Simulation summary

In experiments on GeO2 (phase not stated), the density is 4.28 g/cm³ and the cohesive energy is 5.01 eV per atom (heats of formation). r2SCAN+rVV10 gives GeO2 [Pnnm] a density of 5.67 g/cm³, an energy above competing phases of 117 meV/atom and a cohesive energy of 5.04 eV/atom.